Calculated properties

Q: What does r2SCAN give for a (001) slab of Ta3W4 intermetallic (space group #139)?
A: The E_vac − EF is 4.16 eV.

Q: What does r2SCAN give for Cu2MnTe3 (space group P21/m)?
A: The largest atomic magnetic moment is 3.91 μ_B, the net magnetization is 0.28 T, the modulus of the electron spin polarization P(EF) is 54 % and the energetic preference for ferromagnetism over the lowest-lying alternative ordering is 18 meV per magnetic atom.

Q: What does r2SCAN give for defect chalcopyrite ZnIn2Te4?
A: The mean atomic volume is 34.4 A^3/atom.

Task: estimate the r2SCAN result for the thulium nitride TmN (space group #225) (remark: 4f moments left out).
Answer: magnetic moment per atom 0.00 μ_B/atom

Task: estimate the r2SCAN+rVV10 result for the lanthanum aluminum oxide La3AlO6 (space group #36).
Answer: modulus of rigidity (G) 50 GPa and tensile modulus 132 GPa

Task: estimate the Boltzmann equation in PET-MAD, on a structure that the potential relaxed and DFT didn't result for InGeSe (space group #166) (temperature: 300, grain: 20).
Answer: orientationally averaged κph at T = 300 K from the BTE with MLIP force constants 11.39 W/m·K, lattice thermal conductivity along the most conductive direction at 300 K from the Boltzmann transport equation with a machine-learned potential 16.30 W/m·K, smallest eigenvalue of κ_lat (ML potential, phonon BTE, T = 300 K) 1.55 W/m·K, κph anisotropy ratio (max/min, 300 K, MLFF + BTE) 10.51, orientation-averaged phonon thermal conductivity at 300 K excluding phonon-isotope scattering (BTE with MLIP force constants) 11.90 W/m·K and average phonon linewidth-to-frequency ratio at 300 K from the Boltzmann transport equation with a machine-learned interatomic potential 0.65 %

Task: estimate the Boltzmann equation in r2SCAN+U result for the scandium vanadium oxide ScVO3 (space group #73) (temperature: 300) (remark: without scattering by spins).
Answer: r2SCAN+U direction-averaged lattice thermal conductivity κL at 300 K 16.2 W/m·K, lowest directional κL at 300 K (r2SCAN+U, phonon BTE) 15.03 W/m·K and κL,max/κL,min at 300 K from the r²SCAN+U phonon BTE 1.11

Task: estimate the r2SCAN result for gupeiite (Fe3Si).
Answer: bulk modulus B 176 GPa

Q: What does derived from displacements and Berry phases for the dielectric response (r2SCAN) give for Co2Ge3O8 (space group #31)?
A: The mean wavenumber of the polar vibrational modes is 334 1/cm.

Task: estimate the r2SCAN+rVV10 result for In3AsS6 (space group #2).
Answer: mean atomic volume 22.8 A^3/atom

Task: estimate the the bands' velocities (r2SCAN, with PBEsol's spin-orbit correction) result for Zr5CuPb3 intermetallic (space group #193).
Answer: ωp (r2SCAN + SOC correction, if any) 2.61 eV

Task: estimate the HSE06 result for the zinc aluminum selenide Zn3Al2Se6 (space group #146).
Answer: heat of formation -0.93 eV/atom